Calculated properties

With DFT-PBE, we obtain for the (0001) surface of Mn3Sn (P63/mmc) (8.6 Å film) a work function of 4.40 eV. With DFT-PBEsol, we obtain for the (100) AuCu2Sn surface (Ama2, No. 40) (6.5-Å-thick slab) a work function of 4.65 eV. Calculations on Fe substituting for Co in H4CoO2Cl2 (C2/m) (1 in 4) with WC (remark: doubtful: it includes the strain energy of another functional's geometry) yield a substitution energy of -0.39 eV. With revTPSS, we obtain for Mg4O3S (Pm-3m, No. 221) a volume of 11.8 Å³ per atom. With DFT-PBE, we obtain for the (100) surface of HfO2 (P42/nmc) (5.4 Å film) (remark: doubtful: it includes the strain energy of another functional's geometry) a surface energy of 1.65 J/m². Calculations on Sn substituting for As (8-fold site) in CsCu4As3 (P4/mmm) (1 in 12) with BLYP yield a density of states within about 0.4 eV of the Fermi level of 0.464 states/eV per atom. Calculations on the (110) face of strontiofluorite (strontium fluoride) (16.3-Å-thick slab) with HSE06@PBE yield a computed band gap of 7.45 eV. Calculations on a freestanding sheet of HfSe6TaV (R3, No. 146) (number of layers: 1) with PBE+D3(BJ) (remark: doubtful) yield a net moment of 0.21 μB per atom. Calculations on AgMgZn (Cmcm, No. 63) with DFT (LDA) yield a density of states within about 0.4 eV of the Fermi level of 0.270 states/eV per atom. Calculations on a (11-20) surface slab of ordered Mg0.5Zn0.5Se (t ≈ 8 Å, outermost Se atoms replaced with O) with DFT-PBEsol yield an electron affinity of 3.48 eV. With PBE+D3, we obtain for a neutral interstitial F atom (F_i) in CdCl8Li4Na2 (I4/mmm, No. 139) (cell size N_atoms = 30) a computed widest gap near the Fermi level of 2.874 eV and a computed gap between filled and empty levels of 0.000 eV. With DFT (LDA), we obtain for the (11-20) surface of α-AgGaO2 (R-3m) (6.0 Å film) an electron affinity of 5.02 eV.